First-principles data

Calculations on Th2La2BaO8 (R-3m, no. 166) with DFT-r2SCAN yield an electronic permittivity of 4.36, a lowest optical vibration at Γ of 53 cm⁻¹ and a highest vibration at Γ, with the longitudinal shift of 568 cm⁻¹.